First-principles data

We ran r²SCAN+rVV10 on F2(ads) on bare monoclinic-phase HfO2(-111) (coverage 0.76 per nm², reacted: split into 2 × F (on Hf), 1 F-F bond opened) and found that its non-local van der Waals contribution to the adsorption energy is -0.20 eV.

When the reaction SiH3N(CH3)2* → SiH2N(CH3)2* + H* on Si-terminated ZrSi2(021) (axes c < a < b) is calculated with harmonic transition-state theory on RPBE//rev-vdW-DF2 (remark: DFT didn't follow the whole path; the reactant is unbound in this method, so this means little), the log₁₀ of the forward rate constant kf (s⁻¹) at 200 °C is 11.0, the log₁₀ of the forward rate constant kf (s⁻¹) at 300 °C is 11.4 and the log₁₀ of the forward rate constant kf (s⁻¹) at 400 °C is 11.7.

When Te on Si's site next to a vacancy of Si in diamond cubic Si in Fd-3m (net spin 1 μB at charge -1 and 0 μB at charge -2) is calculated with DD-r²SCAN (remark: it has rearranged away from the named sites; other motions may carry the capture; the carrier moves to other atoms on the way, and a lower barrier may exist; one vibration describes it poorly; such barriers missed their lab check, and real ones can be far lower), the hole capture barrier from Marcus theory (initial charge state -2) is 0.48 eV.

We ran r²SCAN+rVV10//rev-vdW-DF2 on the dissociation of adsorbed MoO2Cl2 into adsorbed MoO2Cl and Cl on CH3-precovered Mo(110) (3.6 CH3 per nm²) (1.12 nm² surface supercell) (remark: the same calculation in rev-vdW-DF2 missed its lab check on clean surfaces' barriers) and found that its activation energy (Ea) relative to the adsorbed reactant state is 0.28 eV, its transition-state level on the energy profile, with the gas-phase reactant as zero is -4.70 eV and its ΔEa,app (covered − clean), with gas-phase reference states is 0.34 eV.

We ran PBEsol ΔSCF on r²SCAN+rVV10 geometries on a surface Ge atom (bonded to H and 3 Ge; 0.4 Å below the adsorbate-free surface's top heavy atom) beside reacted HBr (split into Br (on Ge) and H (on Ge)) on unpassivated germanium (100) in the p(2×2) tilted-dimer structure (surface concentration Γ = 0.78 nm⁻²) (remark: its lab check passed, but had no case like this; a 3p hole stands in for the 3d one; other products may be lower) and found that its Ge 3d5/2 XPS binding energy referred to the vacuum level of the surface before adsorption and calibrated to a single measured peak is 33.99 eV and its XPS chemical shift of Ge 3d5/2 from the substrate component is 0.17 eV.

When an In atom (bonded to 6 O at 2.08 to 2.27 Å) in amorphous phase of InGaZnO4 (3 K/ps quench) (quenched, defect-free, sample ID 7) is calculated with LAK on r²SCAN geometries (remark: such values missed their lab check, which had only other elements; a learned potential made the glass; the sign means little, as η is near 1), the C_Q (e²qQ/h) of ¹¹⁵In is -173 MHz.

When a suspended (101)-oriented film, 0.59 nm in thickness, of tetragonal MoSi2 (molybdenum silicide) in I4/mmm, No. 139 (6 atomic layers, Si termination top and bottom, bulk-truncated d12(Si–Mo) = 0.99 Å, ordered O adatoms (7.4 nm⁻²) on the top face only) is calculated with RPBE on rescaled r²SCAN geometries (remark: this method missed its lab check on elements' work functions), the average work function of the top and bottom surfaces is 5.55 eV.

When gaseous NF3 (name: nitrogen trifluoride) is calculated with ωB97X-D3(BJ), the vibrational wavenumber in the harmonic approximation (mode 1 out of 6, lowest first) is 513 cm^-1, the vibrational wavenumber in the harmonic approximation (mode 2 out of 6, lowest first) is 515 cm^-1, the vibrational wavenumber in the harmonic approximation (mode 3 out of 6, lowest first) is 681 cm^-1, the vibrational wavenumber in the harmonic approximation (mode 4 out of 6, lowest first) is 968 cm^-1, the vibrational wavenumber in the harmonic approximation (mode 5 out of 6, lowest first) is 968 cm^-1 and the vibrational wavenumber in the harmonic approximation (mode 6 out of 6, lowest first) is 1097 cm^-1.

We ran RPBE//rev-vdW-DF2 on the reaction Ni(Cp)* → Ni* + (Cp)* on Al/Ni-terminated NiAl(110) precovered with 12.8 Al per nm² (0.94 nm² surface supercell) (remark: the barrier may be too high, as the path starts above the reactants' lowest state; the saddle is mainly another motion than the bond's breaking) and found that its activation energy (Ea) relative to the adsorbed reactant state is 1.02 eV.

We ran ωB97M-V//ωB97X-D3(BJ) on the gas-phase dissociative ionization e⁻ + SnH2Me2 → SnH2Me + CH3⁺ + 2 e⁻ (remark: not checked against measurements) and found that its Eth (thermochemical, 0 K) is 12.69 eV.

When the reaction hexyne → C6H10(HO)* (in which the surface's Si-O bond parts, with what it took from the surface in brackets; hexyne = 3-hexyne) on amorphous SiO2 with 4.1×10¹⁴ OH/cm² (surface cell area 1.45 nm², p = 10 Pa) is calculated with transition-state theory on ωB97M-V//r²SCAN+rVV10 (remark: r2SCAN+rVV10 missed its lab check on sticking probabilities; one patch of a glass that a learned potential made; the slab has a lower form; with estimated vibrations), the lg(k/s⁻¹) for the reaction starting from the adsorbed state, 250 °C is -8.6.

When Cl on O's site next to a vacancy of O in alpha-Al2O3 in R-3c (in its lowest form at each charge) is calculated with r²SCAN (remark: the pair may not be bound; the supercell may bias an open shell's anisotropy; not checked against measurements), the strain derivative of the defect formation energy, dE_f/dε, for biaxial tension in the (001) plane, q = +2, EF at the VBM is -195 meV/%, the dE_f/dε for uniaxial stress ∥ [100] (ε > 0 in tension, q = +2, EF = E_VBM, min. over orientations) is -122 meV/% and the maximum strain derivative of the defect formation energy over orientations, uniaxial tension along [100], charge state +2, Fermi level at the VBM is -31 meV/%.

We ran RPBE on the Cu-doped (11-24)[1-100] symmetric tilt GB in hcp Ru (one impurity atom per 0.65 nm²) (remark: the same calculation in r2SCAN missed its lab check) and found that its energy change on moving the solute from a substitutional site in bulk Ru to the most stable segregation site is -0.60 eV.

When NH2 on the Hf/N-terminated (100) surface of HfN is calculated with r²SCAN+rVV10//rev-vdW-DF2 (remark: the same calculation in rev-vdW-DF2 missed its lab check; the program warned about an electronic state), the ΔEf [NH3(g)/H2(g) reference] is -1.34 eV.

We ran transition-state theory on r²SCAN+rVV10 on the reaction HfCp(NMe2)3 → Hf(C5H5)(NMe2)2* + NMe2* (HfCp(NMe2)3 = (cyclopentadienyl)tris(dimethylamido)hafnium) at a full inhibitor layer of hexafluoroacetylacetone (enol) (bound by Hhfac → C5HO2F6* + ½ H2; 2.7 per nm²), less one molecule per cell, on bare Cu(111) (1.48 nm² cell, gas at 10 Pa) (remark: not checked against measurements; an unconfirmed saddle; the inhibitors move aside, over an unknown barrier; with estimated vibrations) and found that its log10 of the forward prefactor in s⁻¹ at 250 °C, with the adsorbed state as the initial state is 9.8 and its lg(k/s⁻¹) for the reaction starting from the adsorbed state, 250 °C is -4.2.

We ran r²SCAN+rVV10 on the etch step HBr(g) → Br (on 1 Co and 1 Si) + H (on 1 Co and 1 Si) (HBr breaking its H-Br bond) on clean CoSi2(111) surface terminated by a Si-Co-Si trilayer (surface unit cell of 1.10 nm²) (remark: not checked against measurements) and found that its reactant adsorption energy before reaction (negative means binding) is -0.23 eV and its reaction energy relative to the separated reactants is -1.96 eV.